FrSnP [P63mc] by r2SCAN+rVV10 -> 5s orbital population per Sn atom (occupied states) 1.6, band center ε_5s − E_VBM of occupied Sn states -6.78 eV, 5p orbital population per Sn atom (occupied states) 2.4, 3p orbital population per P atom (occupied states) 3.9, band center ε_3p − E_VBM of occupied P states -2.84 eV
La₈PSe₄S₃ [R3̄m] by r2SCAN+rVV10 -> mean atomic volume 27.0 Å³ per atom
Pt₂La₅Ge₅ [C2/m] by r²SCAN -> ρλ product along the least favorable axis 58.9 ×10⁻¹⁶ Ω m²
CoAs₂F₁₂ [P1̄] by r2SCAN+U+rVV10 shifted to the HSE06 gap -> optical absorption edge at 1 μm⁻¹ (direct transitions only) 6.03 eV, computed blueshift of the absorption onset from the bandgap 0.79 eV, optical absorption edge at 10 μm⁻¹ (direct transitions only) 7.51 eV, α_dir(589 nm) 0.00 per μm, limiting efficiency of a 0.5-micrometre-thick solar cell based on the direct absorption spectrum 0.0 %
NiNb4S8 [P63/mmc] by r²SCAN (remark: metallic, and in good metals electrons carry most of the heat) -> K/μ 1.37, longitudinal speed of sound 5.65 km s⁻¹, transverse elastic wave velocity vt 3.43 km s⁻¹, mean sound speed 3.80 km s⁻¹, Debye temperature θD 432 K, theoretical minimum κL 1.0 W/(m K)
Sc₂GeAt₂ [R3̄m] by r2SCAN+rVV10 -> computed bandgap energy 0.14 eV
PuKRbCl₆ [Cc] by r2SCAN+U -> E_f -2.19 eV/atom
WGdO₄Cl [C2/m] by r²SCAN -> mh* (∥ c) 0.61 m₀
LiCr2TaO6 [R3] by HSE06 -> computed bandgap energy 4.37 eV
Co₅Mn [Cmmm] by r²SCAN -> Fermi-level density of states 0.67 per eV per atom
NpEr₃K₃S₈ [R3̄m] by r2SCAN+rVV10 -> m* of holes parallel to the (001) plane 6.3 m₀
La2SnSi2 [P4/mbm] by r²SCAN -> single-crystal elastic constant C11 79.5 GPa, single-crystal elastic constant C12 55.4 GPa, single-crystal elastic constant C13 49.8 GPa, single-crystal elastic constant C33 136 GPa, single-crystal elastic constant C44 41.9 GPa, single-crystal elastic constant C66 30.1 GPa
Mn₂Ac₂O₃Se₂ [I4/mmm] by r²SCAN -> maximum local spin magnetic moment μ_spin within a sphere 3.98 μB, min E(other magnetic orders) − min E(altermagnetic orders) -0.2 meV per magnetic atom
C₁₆H₁₄O₅ [P1̄] by r2SCAN+rVV10 -> mean atomic volume 9.0 Å³ per atom
Al₅Pd₃Sr [Cmcm] by r²SCAN -> E_f -0.71 eV/atom
In₄Cu₃Ca₈N₅ [Immm] by r²SCAN -> 2p orbital population per N atom (occupied states) 4.8, nitrogen 2p band centre (filled states only, Fermi level at zero) -2.94 eV